{"compound": "NaHg2GaCl4", "space_group": "P1", "method": "r²SCAN+rVV10", "formation energy relative to the convex hull [meV atom⁻¹]": 102, "E_coh [eV atom⁻¹]": 2.53, "volumetric mass density [g/cm3]": 4.75, "formation enthalpy with spin-orbit coupling [eV atom⁻¹]": -1.145}